Calculated properties

4H-SiC, (V_{Si} + Ti_{Si}) complex, 4H polytype, charge -2, spin 1, on the hexagonal site of Si and the quasi-cubic site of Si, about Cs symmetry, nucleus: Si with 4 C at 1.83 to 1.91 Å, 1.83 Å from the atom with the most spin, mean of 2 alike, the highest in isotropic coupling's size of 3 such
functional: DD-PBE0 on HSE06 geometries
remark: the isotropic part lacks core polarization
isotropic hyperfine constant a(²⁹Si): 11.8 MHz
silicon-29 dipolar hyperfine coupling constant (A∥ − A_iso)/2: 0.09 MHz

Si replacing Co at the Σ5 (310) symmetric tilt boundary about [001] in fluorite-structured CoSi2, Co site at 1.3 Å from the GB plane, 1 antisite/0.89 nm²
functional: r2SCAN
remark: not checked against measurements
energy change on moving the solute from a substitutional site in bulk CoSi2 to the segregation site: -0.03 eV

gaseous WHF, name: fluorohydridotungsten
functional: B2GP-PLYP-D3(BJ)//ωB97X-D3(BJ)
remark: not checked against measurements; spin-contaminated
VEA: 1.00 eV

gaseous dmap, name: 1-dimethylamino-2-propoxyl radical
functional: ωB97M-V without VV10//ωB97X-D3(BJ)
remark: not checked against measurements
α_iso (static, electronic): 12.7 Å3